Compound  Functional  Remark  Nearest-neighbour Os–Os spacing (minimum) [Å]
[1-210] symmetric tilt grain boundary with boundary plane (20-25) in hcp Os  r2SCAN  a lower structure may exist; may depend on the cell's size  2.56